First-principles data

At the r2SCAN+SOC level, a neutral tantalum antisite on the platinum site (Ta_Pt) (site 2 of 3) in orthorhombic Pt5Rh6Ta in Cmmm (supercell size: 36 atoms, reference: pure elements) (remark: doubtful: it includes the strain energy of another functional's geometry) shows an energy of formation of -1.26 eV.
At the AM05 level, a neutral lanthanum antisite on the calcium site (La_Ca) (site 1 of 2) in tetragonal Sn12LaCa3 in P4/mmm (supercell size: 32 atoms, reference: pure elements) (remark: doubtful: it includes the strain energy of another functional's geometry) shows an energy of formation of -0.78 eV.
At the r2SCAN+D3(BJ) level, a neutral sulfur antisite on the selenium site (S_Se) (site 2 of 4) in trigonal PtSSe in P3m1 (supercell size: 36 atoms, reference: pure elements) shows an energy of formation of -0.15 eV.
At the SevenNet-l3i5+D3(BJ) (machine-learned potential) level, a neutral vacancy (V_P) (site 3 of 4) in orthorhombic phosphorus in Amm2 (supercell size: 24 atoms, reference: pure elements) (remark: doubtful: it relaxed to a cell whose proportions differ from the given one's by over 8%) shows an energy of formation of 1.21 eV.